Simulation summary

Cl6CrLiMn (space group #146); PBE; maximum atomic magnetic moment μ_max: 4.32 μB; volume magnetization μ0M: 0.12 T; E(lowest non-FM order) − E(FM): -26 meV per magnetic atom
NaSe4VZr2 (space group #166); r²SCAN+rVV10; formation energy from the elements: -1.4 eV atom⁻¹
CuLuSn (space group #186); r2SCAN; compression modulus: 89 GPa
iodine dioxide (space group #14); diffusion Monte Carlo on cohesion (with LDA's fixed nodes); cohesive energy E_coh from diffusion quantum Monte Carlo: 2.27 eV atom⁻¹
Mn5S6 (space group #12); r2SCAN; magnetic moment: 0.0 μB per atom
CsH8Tc (space group #10); r2SCAN; mean atomic volume: 12 Å³/atom
Cs2Se3 (space group #36); r²SCAN+rVV10; magnetic moment: 0.0 μB per atom
barium thioaluminate (space group #66); a learned potential, on slabs that it relaxed and DFT didn't; area-weighted surface energy of the Wulff shape (MLIP-relaxed slabs, no DFT relaxation): 0.48 J/m2; area fraction of the dominant facet family in the Wulff shape (MLIP-relaxed slabs, no DFT relaxation): 65 %; equilibrium morphology flatness from MLFF-optimised slabs without DFT re-optimisation: 1.03; equilibrium morphology elongation (slabs optimised with an ML potential, not with DFT): 2.34; Wulff shape sphericity (MLIP-relaxed slabs, no DFT relaxation): 0.82
double perovskite Cl6Cs2CuSb; r²SCAN+rVV10; mean atomic volume: 27 Å³/atom
Na2B3 (space group I4/mmm); r²SCAN+rVV10; ρ: 2.18 g/cm3; E_compound − E_competing phases: 154 meV per atom; crystal binding energy relative to isolated atoms: 4.16 eV atom⁻¹
PbCuF4 (space group I4/mcm); r2SCAN; formation energy from the elements: -2.2 eV atom⁻¹
aluminum arsenate (space group #82); HSE06; magnetic moment: 0.0 μB per atom
beta-lithium nitride; HSE06; formation energy from the elements: -0.4 eV atom⁻¹; vs measured: Li3N (P6/mmm): formation enthalpy -164 kJ/mol
alpha-aluminum fluoride (space group #167); r2SCAN; formation energy from the elements: -3.9 eV atom⁻¹; vs measured: formation enthalpy -1504.1 kJ/mol, or -3.8972 eV/atom (hexagonal, 298 K)
MgF2 (space group Pnma); PBE; ρ: 2.77 g/cm3; E_compound − E_competing phases: 45 meV per atom; crystal binding energy relative to isolated atoms: 4.75 eV atom⁻¹; vs measured: MgF2 (P42/mnm): density 3.18 g/cm³ (Irtran-1), cohesive energy 352 kcal/mol
rubidium tetrafluoroborate (space group #216); r2SCAN; computed energy gap: 8.1 eV
manganese(II) bromide (space group #162), transition: Curie; r²SCAN+U+rVV10 fit to orders, Monte Carlo; TC from Jij fitted to energies of spin configurations: 94 K
BBaF2GaO3 (space group #176); r2SCAN; formation energy from the elements: -3.1 eV atom⁻¹
Ra3BaO4 (space group P63/mmc); r2SCAN; mean atomic volume: 23 Å³/atom
FeHf4P (space group #124); r2SCAN; mean atomic volume: 18 Å³/atom
UCm2O5 (space group #166); r2SCAN; ρ: 11.65 g/cm3; crystal binding energy relative to isolated atoms: 6.95 eV atom⁻¹
Be2F8HgTl2 (space group #166); r²SCAN+rVV10; magnetic moment: 0.0 μB per atom
AlMg2NaTe4 (space group #31); HSEsol; formation energy from the elements: -0.9 eV atom⁻¹
Ca2LiO4Tl (space group #139); a search for the first decomposition (r²SCAN), in part estimated by learned potentials; relative mass loss Δm/m0 for the first O2 release step: 3.6 %